Simulation summary

Calculations on Li<sub>24</sub>RuNb<sub>7</sub>O<sub>28</sub> [P1] with r²SCAN yield a formation energy of -2.38 eV atom⁻¹.
With r²SCAN, we obtain for Ba2ErO3Br [P4/nmm] (NSP calculation) a formation energy of -3.21 eV atom⁻¹.
Calculations on TiPd<sub>2</sub>Be [P4/mmm] with r²SCAN yield a formation energy of -0.58 eV atom⁻¹.
With HSE06, we obtain for Ba<sub>6</sub>Lu<sub>2</sub>W<sub>3</sub>O<sub>18</sub> [R-3m] a formation energy of -2.92 eV atom⁻¹.